Simulation summary

r2SCAN run on Hf2GeSb (R3m, #160) finished: electrons per atom (filled shells, Sb 5s) = 1.5, band centre from the Fermi level (filled shells, Sb 5s) = -9.66 eV, electrons per atom (filled shells, Sb 5p) = 3.6, band centre from the Fermi level (filled shells, Sb 5p) = -2.91 eV
r2SCAN run on Dy3BiO7 (Cmcm, #63) (remark: 4f levels left out) finished: energy above hull = 13 meV/atom, density = 8.87 g/cm³, formation energy with spin-orbit coupling = -2.971 eV/atom
r2SCAN+rVV10 run on TlN2F (Cm, #8) finished: electron effective mass = 0.62 m_e
r2SCAN+rVV10 run on CsCuPuS3 (Cmcm) finished: magnetic moment = 0.67 μB/atom
r2SCAN run on BaMgGaSn2 (I-4m2, #119) finished: permittivity at 633 nm (ε1) = 5.6, permittivity at 633 nm (ε2) = 30
r2SCAN run on La2Ag2O2TeS (P4mm, #99) finished: formation energy = -2.16 eV/atom
r2SCAN run on ScS (P63/mmc) finished: electrons per atom (filled shells, Sc 3d) = 2.0, band centre from the Fermi level (filled shells, Sc 3d) = -3.34 eV, electrons per atom (filled shells, S 3p) = 4.8, band centre from the Fermi level (filled shells, S 3p) = -5.43 eV
r2SCAN run on CaScIn2 (P4/mmm, #123) finished: volume = 25.1 Å³/atom
r2SCAN run on Ba2SrMg3 (P4/mmm, #123) finished: mean Bader charge (Ba) = 0.90 e, mean Bader charge (Sr) = 1.13 e, mean Bader charge (Mg) = -0.98 e
r2SCAN run on Y2Au2Al3 (C2/m, #12) finished: nearest neighbours (Au–Al) = 2.62 Å, nearest neighbours (Al–Al) = 2.67 Å, nearest neighbours (Y–Au) = 3.07 Å
r2SCAN run on SrCa3Mg (Pm-3m, #221) finished: nearest neighbours (Ca–Mg) = 3.57 Å, nearest neighbours (Ca–Ca) = 3.77 Å, nearest neighbours (Sr–Ca) = 3.84 Å
r2SCAN+U run on Cr(PO4)F (C2/c, #15) finished: bulk modulus = 83 GPa
r2SCAN+U run on BiCu2O2(AsO4) (Pnma, #62) finished: electrons per atom (filled shells, As 4s) = 0.5, band centre from the valence band top (filled shells, As 4s) = -9.02 eV, electrons per atom (filled shells, As 4p) = 1.2, band centre from the valence band top (filled shells, As 4p) = -5.21 eV, electrons per atom (filled shells, O 2p) = 5.0, band centre from the valence band top (filled shells, O 2p) = -2.98 eV
r2SCAN+U run on Rb4CuPu3O12 (P1, #1) finished: volume = 16.4 Å³/atom
r2SCAN run on Au4In3Sn3 (P3m1) finished: electrons per atom (filled shells, Sn 5s) = 1.6, band centre from the Fermi level (filled shells, Sn 5s) = -7.00 eV, electrons per atom (filled shells, Sn 5p) = 2.6, band centre from the Fermi level (filled shells, Sn 5p) = -3.43 eV
r2SCAN run on NbNi4Al3 (R-3m) finished: interband ε2 (3 eV) = 14, interband ε2 (5 eV) = 10
r2SCAN run on Y2AuSi2 (C2/m) finished: electrons per atom (filled shells, Y 4d) = 2.2, band centre from the Fermi level (filled shells, Y 4d) = -2.55 eV, electrons per atom (filled shells, Au 5d) = 9.5, band centre from the Fermi level (filled shells, Au 5d) = -5.82 eV, electrons per atom (filled shells, Si 3p) = 3.1, band centre from the Fermi level (filled shells, Si 3p) = -3.30 eV
r2SCAN run on TaCoIr (P63/mmc, #194) finished: elastic constant (C11) = 485 GPa, elastic constant (C12) = 231 GPa, elastic constant (C13) = 123 GPa, elastic constant (C33) = 555 GPa, elastic constant (C44) = 98.6 GPa
r2SCAN run on Ca2PoF2 (I4/mmm) finished: mean Bader basin volume (Ca) = 13.1 Å³, mean Bader basin volume (Po) = 47.4 Å³, mean Bader basin volume (F) = 13.9 Å³
r2SCAN run on LaHfSbO6 (P-31c, #163) finished: electrons per atom (filled shells, Sb 5s) = 0.7, band centre from the valence band top (filled shells, Sb 5s) = -7.04 eV, electrons per atom (filled shells, Sb 5p) = 1.0, band centre from the valence band top (filled shells, Sb 5p) = -4.02 eV, electrons per atom (filled shells, O 2p) = 4.9, band centre from the valence band top (filled shells, O 2p) = -1.69 eV
r2SCAN+U run on Ba8CoTi3Si8O32 (P4, #75) finished: electron density of states mass = 20 m_e, effective density of conduction states at 300 K = 2.2e+21 per cm³, distance to the next conduction band of its spin = 0.00 eV, distance to the conduction bottom of the other spin = 2.51 eV, hole mass = 6.3 m_e, hole density of states mass = 2.6 m_e
r2SCAN run on Rb2OsO2F4 (C2/m, #12) finished: formation energy = -2.24 eV/atom
r2SCAN run on Ba2GaSn2 (C2/m) finished: permittivity at 633 nm (ε1) = 10, permittivity at 633 nm (ε2) = 19
r2SCAN+rVV10 run on ordered Rb2.5Li0.5Bi (P63/mmc, #194) finished: volume = 46.9 Å³/atom